{"formula": "K2PtO2", "sg": "Immm", "xc": "HSE06+D3", "formation energy from the elements [eV/atom]": -1.2}
{"formula": "perovskite GdGaO3", "xc": "r²SCAN", "formation energy from the elements [eV/atom]": -2.9}